{"formula": "H:Si(100)-2×1 with both atoms of every dimer singly terminated", "case": "reaction Si-H* + GeBr4 → Si-GeBr3* + HBr (ligand exchange on a hydrogen-ended surface), 1.18 nm² surface cell", "xc": "HSE06-D3(BJ)//r²SCAN+rVV10", "remark": "its k-points omit Γ, so the gap may be too wide", "post-reaction slab LUMO (vs. vacuum, any volatile product removed) [eV]": -3.98}
{"formula": "α-cristobalite SiO₂(101) with a single-silanol density of 4.9 nm⁻²", "case": "reaction Al-O-H* + GaMe3 → Al-O-GaMe2* + CH4 (next cycle's ligand exchange; following O-H* + AlMe3 → O-AlMe2* + CH4 and then O-AlMe2* + H2O → O-AlMe(OH)* + CH4 and then O-AlMe(OH)* + H2O → O-Al(OH)2* + CH4; the grafted Al is bonded to one O and one OH of the surface), 1.63 nm² surface cell", "xc": "HSE06-D3(BJ)//r²SCAN+rVV10", "remark": "the reference surface relaxed to a lower form; the starting fragment isn't quite the equation's", "post-reaction slab LUMO (vs. vacuum, any volatile product removed) [eV]": -1.07}